{"compound": "AlN", "system": "migration of the Fe_Al–V_Al pair, path: the lowest for long-range travel within one plane, charge -3", "method": "DFT (PBEsol)", "remark": "a rival form or path lies close; the supercell may bias an open shell's anisotropy; not checked against measurements", "ΔP_min, lowest principal value of the transition-state elastic dipole tensor less the orientational average of the ground-state one (P > 0 for expansion) [eV]": -14.4, "middle principal value of the elastic dipole difference between the transition state and the orientational average of the ground state, positive for expansion [eV]": -2.2, "maximum eigenvalue of the elastic dipole difference P_saddle − ⟨Pgs⟩, with ⟨ ⟩ the average over orientations (positive = expansive) [eV]": 3.3}
{"compound": "oxygen vacancy (V_O) in the vicinity of the HfO₂/Si(001) interface", "system": "0.3 Å into the amorphous HfO2 from interface 1, the upper (001) face of Si against HfO2, total charge 0, reaction: among the atoms of the O vacancy + H2, a step that breaks Si-H, Si-H and O-Hf and forms Si-H and Si-H", "method": "DFT (r2SCAN)", "remark": "one path at one site in one model; a more direct path may be much lower; not checked against measurements", "saddle-point energy relative to the neutral site and H₂ at infinite separation [eV]": 1.04}
{"compound": "gas-phase reaction P(nPr)Cl2 → PCl2 + nPr", "method": "PBE0-D3(BJ)", "length of the P-C bond to the dissociating ligand before dissociation [Å]": 1.833, "overall Wiberg-Mayer bond order between the leaving ligand and the rest of the complex": 0.96, "relaxed force constant of the cleaved bond, before cleavage [N/m]": 275, "Σq_Bader over the atoms of the leaving ligand, reactant state [e]": -0.41, "vertical electronic dissociation energy (unrelaxed fragments) [kJ mol⁻¹]": 322}
{"compound": "perovskite SrTiO₃ supercell of 4 formula units with 2 Sr replaced by Gd and another 1 Sr removed", "system": "lowest arrangement found, stress-free, space group Pm, pseudocubic axes a ≤ b ≤ c", "method": "DFT (LDA)", "remark": "the same calculation in PBEsol on the r2SCAN+rVV10 structure missed its lab check", "clamped-ion permittivity ε∞,a": 5.92, "high-frequency dielectric constant along b": 6.03, "ε∞ along c": 6.22}
{"compound": "gallium–rhodium neutral-atom pair in isolation", "system": "lowest electronic state found, spin-unrestricted", "method": "scalar-relativistic r2SCAN", "number of spin-up minus spin-down electrons with the atoms 0.8 Å apart": 0.00, "number of spin-up minus spin-down electrons with the atoms 0.9 Å apart": 0.00, "number of spin-up minus spin-down electrons with the atoms 1 Å apart": 0.00, "number of spin-up minus spin-down electrons with the atoms 1.1 Å apart": 0.00, "number of spin-up minus spin-down electrons with the atoms 1.2 Å apart": 0.00, "number of spin-up minus spin-down electrons with the atoms 1.3 Å apart": 0.00}
{"compound": "bilayer of α-In2Se3-type In2S3 (fourfold side down) on α-In2Se3-type In2S3 (fourfold side up) midway between AcBbA BaAcB and AcBbA CbBaC stacking", "system": "sites lettered from the bottom, anions in capitals", "method": "rev-vdW-DF2", "remark": "not checked against measurements; a layer's own planes slip at some shifts, so it may keep its form only by symmetry; sensitive to the choice of valence shells", "energy relative to AcBbA BaAcB stacking [meV per unit cell]": 18.44, "vdW gap d_vdW (atomic plane to atomic plane) [Å]": 3.121}
{"compound": "WOF₃* dissociation to WOF₂* + F* at the (110) surface of tungsten", "method": "r2SCAN+rVV10//rev-vdW-DF2", "remark": "the same calculation in rev-vdW-DF2 missed its lab check", "activation energy (Ea) relative to the adsorbed reactant state [eV]": 0.82}
{"compound": "Si(100)-(2×1), with one H on each dimer atom", "system": "reaction Si-H* + SiH4 → Si-SiH3* + H2, 1.18 nm² cell, gas at 10 Pa", "method": "transition-state theory on ωB97M-V//r2SCAN+rVV10", "remark": "r2SCAN+rVV10 missed its lab check on sticking probabilities; with estimated vibrations", "log10 of the first-order rate constant for reaction of the adsorbed species, in s⁻¹, at 250 °C": -15.2}
{"compound": "Mo(110) slab, initially bare, with Cl surface coverage of 4.8 atoms per square nanometre", "system": "0.84 nm² cell", "method": "rev-vdW-DF2//r2SCAN+rVV10", "remark": "r2SCAN+rVV10 missed its lab check on level shifts", "work function [eV]": 4.66, "Δφ vs. the unmodified surface [eV]": -0.12}
{"compound": "a-HfO₂ with a surface OH coverage of 6.7 per nm²", "system": "HfI4 adsorbed on a full inhibitor layer of bis(dimethylamino)dimethylsilane (bound by SiMe2(NMe2)2 + H* → SiC4H12N* + C2H7N; 1.7 per nm²), less one molecule per cell,, 1.19 nm² cell, gas at 10 Pa", "method": "transition-state theory on r2SCAN+rVV10", "remark": "not checked against measurements; one patch of a glass that a learned potential made; with estimated vibrations", "log10 θeq of the intact molecule at 250 °C, neglecting reactions": -3.1}
{"compound": "the gas-phase dissociative ionization e⁻ + GaCl(PH3) → GaCl + PH3⁺ + 2 e⁻", "method": "r2SCAN-D4//ωB97X-D3(BJ)", "remark": "not checked against measurements", "thermochemical threshold at 0 K [eV]": 9.83}
{"compound": "a-InGaZnO (In:Ga:Zn = 2:3:1)", "system": "In atom (neighbours O at 2.04, 2.11, 2.14, 2.20 and 2.25 Å; nearest metal Zn at 3.06 Å; 4.73 Å from the defect) at an O vacancy (charge +1; the missing O was bonded to 1 In, 1 Ga and 2 Zn; nearest metals Zn at 1.9 Å, Zn at 1.9 Å, Ga at 2.0 Å, In at 2.4 Å and In at 3.3 Å)", "method": "LAK on r2SCAN geometries", "remark": "a learned potential made the glass; the structure isn't a minimum in HSE06; this form is never the stable one in HSE06", "spin-up minus spin-down s-electron count in the atomic PAW sphere [electrons]": 0.002, "p-orbital spin population in the atom's PAW sphere [electrons]": 0.000, "spin-up minus spin-down d occupation in the atom's PAW sphere [electrons]": 0.000}
{"compound": "Ge-alloyed polar Pca2₁ ZrO₂ with Ge on 6.25% of cation sites", "system": "(001) film at -2% biaxial strain, one quasi-random Zr30Ge2O64 cell, uniform polarization reversal with oxygen crossing the cation planes, through Pbcm", "method": "HSE06 on r2SCAN+rVV10 geometries", "theoretical E_gap (at the transition state) [eV]": 5.26}
{"compound": "antipolar orthorhombic (Pbca) HfO2 with Si on 12.5% of the cation sites, with the dopants filling adjacent cation planes in turn, normal to the polar phase's c axis", "system": "stress-free, Hf28Si4O64 cell", "method": "DFT (PBEsol)", "remark": "not checked against measurements", "smallest pseudocubic lattice constant [Å]": 4.989, "middle pseudocubic lattice parameter [Å]": 5.005, "maximum pseudocubic lattice parameter [Å]": 5.189}
{"compound": "layered h-GaN (constrained flat) doped with 8.33 cat.% Mg and with O on 8.33% of the anion sites", "system": "stress-free, one quasi-random Ga44Mg4N44O4 cell", "method": "DFT (PBEsol)", "remark": "not checked against measurements", "ΔE relative to wurtzite [meV per formula unit]": 394.2}
{"compound": "gas-phase ion-pair formation e⁻ + SiMe2(iPr) → SiMe2⁻ + iPr⁺ + e⁻", "method": "r2SCAN-D4//ωB97X-D3(BJ)", "remark": "not checked against measurements", "thermochemical threshold at 0 K [eV]": 9.17}